## ScWReO8 in P3m1
r2SCAN+rVV10 results
distance to the next valence band: 0.00 eV

## LiAgO in I4/mmm, no. 139
r2SCAN results
distance to the next valence band: 0.77 eV

## double perovskite strontium aluminum tantalate
r2SCAN results
distance to the next valence band: 0.00 eV

## CsPbScF6 in P312, no. 149
r2SCAN results
distance to the next valence band: 1.42 eV

## CsSrVS4 in P21/m, no. 11
r2SCAN+rVV10 results
distance to the next valence band: 0.09 eV

## PbRhIO6 in P312
r2SCAN results
distance to the next valence band: 0.15 eV

## LiCa2IO6 in P21/c, no. 14
r2SCAN results
distance to the next valence band: 0.00 eV

## FeGeS in P21/c
r2SCAN results
distance to the next valence band: 0.00 eV

## K2TiO2Se in C2/c, no. 15
r2SCAN results
distance to the next valence band: 0.33 eV

## Cs2HgPtCl6 in I4/mmm
r2SCAN+rVV10 results
distance to the next valence band: 0.22 eV

## sodium indium tungstate (NaInW2O8) in P2/c, no. 13
r2SCAN results
distance to the next valence band: 0.04 eV

## CsNaSr2Cl6 in R3, no. 146
r2SCAN+rVV10 results
distance to the next valence band: 0.00 eV

## In2Te2Se in I41md
r2SCAN+rVV10 results
distance to the next valence band: 0.00 eV

## CaLaCuS3 in Pnma, no. 62
r2SCAN results
distance to the next valence band: 0.17 eV

## C16H12I2N4 in P21/c, no. 14
r2SCAN+rVV10 results
distance to the next valence band: 0.00 eV

## AgTe in Pnma
r2SCAN+rVV10 results
distance to the next valence band: 0.00 eV

## Pr2H2SeS in P-3m1, no. 164
r2SCAN results
distance to the next valence band: 0.21 eV

## half-Heusler HfRhAs in F-43m, no. 216
r2SCAN results
distance to the next valence band: 0.00 eV

## BaCa2Ti2O7 in I4/mmm, no. 139
r2SCAN results
distance to the next valence band: 0.00 eV

## K2AgGaF6 in Fm-3m, no. 225
r2SCAN results
distance to the next valence band: 0.00 eV

## RbPb2LaCl8 in Pmmm, no. 47
r2SCAN+rVV10 results
distance to the next valence band: 0.09 eV

## Zn2InAsO6 in C2/c, no. 15
r2SCAN results
distance to the next valence band: 0.00 eV

## CsBC4N4 in I41/a, no. 88
r2SCAN results
distance to the next valence band: 0.00 eV

## CaAgCl3 in C2/m, no. 12
r2SCAN+rVV10 results
distance to the next valence band: 0.15 eV